DFT results

Formula & System & Theory & Mean Bader charge on Bi atoms [e] & Mean Bader charge on Hf atoms [e] & Mean Bader charge on O atoms [e] \\
\hline
monoclinic (P21/c) HfO2 with Bi on 6.25% of the cation sites and compensating vacancies on 1.56% of the O sites & stress-free, one quasi-random Hf30Bi2O63 cell & r²SCAN+rVV10 & 1.99 & 2.72 & -1.36 \\